DFT results

crystal; symmetry; case; method; remark; result
tetragonal ordered AlSb₀.₅As₀.₅; P4̄m2, no. 115; point defect Nb(Al), ordered alloy; r2SCAN+rVV10; -; "Bader charge of the Nb atom in charge state +1 1.22 e; Bader charge of the Nb atom in charge state 0 1.10 e"
ordered Hf₀.₅Zr₀.₅O₂; Pc, no. 7; Y(Zr)-Hᵢ, spin-polarized, total moment 1 μB at charge state -1 and 0 μB at charge state -2, not the lowest-energy structure but a metastable one at charge state -2; HISS; "one charge is never the lowest (negative U); such values missed their lab check"; E_abs for electron photoemission to the conduction band from q = -2 (vertical) 5.36 eV
Co(0001) surface, no adsorbates or surface termination groups; -; reaction SiCl4 → SiCl3* + Cl* (dissociative adsorption), lateral cell area of 0.84 nm²; RPBE//r2SCAN+rVV10; "not checked against measurements; other bonds change too"; energy of the product relative to the separated reactants -0.32 eV
SiO₂/Si₀.₇₅Ge₀.₂₅(110) strained to Si; -; "O atom (bonded to 1 P at 1.59 Å and 1 Si at 1.60 Å with an angle of 159°; bonded to the added P; 3.9 Å into the amorphous SiO2 from the interface) at a Si dangling bond (backed by three O) with P in place of the Si (charge 0; 4.3 Å into the amorphous SiO2 from the interface) in a stack"; PBEsol ΔSCF on HSE06 geometries; "atoms' shifts narrowly missed their lab check; one small model of the interface"; "O 1s core-electron binding energy shift (ΔCEBE), zeroed at the interior average of the amorphous SiO₂ film without the defect -0.21 eV; initial-state term of the O 1s XPS chemical shift, measured from the mean peak position within the amorphous SiO₂ layer of the model without the defect 0.06 eV; O 1s final-state shift, referenced to the mean peak position in the interior of the pristine amorphous SiO₂ -0.27 eV"